1. AlCuAg2 in Cm, ordered Cm structure with 50% unlike-atom pairs: PET-MAD-S 1.6 (machine-learned potential) ΔE relative to the Cm ordered structure (100% unlike pairs) 12.58 meV per atom